{"compound": "an isolated pair of neutral In and Sn atoms", "system": "lowest electronic state found, spin-unrestricted", "method": "scalar-relativistic ωB97M-V", "remark": "unlike r2SCAN's", "net number of unpaired spins (0.35 Å apart)": 1, "net number of unpaired spins (0.5 Å apart)": 3}
{"compound": "an isolated pair of neutral Se and Cs atoms", "system": "lowest electronic state found, spin-unrestricted", "method": "scalar-relativistic r2SCAN", "net number of unpaired spins (0.3 Å apart)": 1, "net number of unpaired spins (0.35 Å apart)": 1, "net number of unpaired spins (0.4 Å apart)": 1, "net number of unpaired spins (0.45 Å apart)": 1, "net number of unpaired spins (0.5 Å apart)": 3, "net number of unpaired spins (0.6 Å apart)": 5}
{"compound": "neutral S atom interacting with a neutral Os atom in vacuum", "system": "lowest-energy spin-unrestricted solution found", "method": "scalar-relativistic CCSD(T)", "remark": "unlike r2SCAN's", "net number of unpaired spins (1.1 Å apart)": 0.00, "net number of unpaired spins (1.8 Å apart)": 0.00}
{"compound": "neutral Mn atom interacting with a neutral Ru atom in vacuum", "system": "lowest-energy spin-unrestricted solution found", "method": "scalar-relativistic r2SCAN", "net number of unpaired spins (1.2 Å apart)": 3, "net number of unpaired spins (1.3 Å apart)": 3, "net number of unpaired spins (1.4 Å apart)": 1, "net number of unpaired spins (1.5 Å apart)": 1, "net number of unpaired spins (1.6 Å apart)": 3}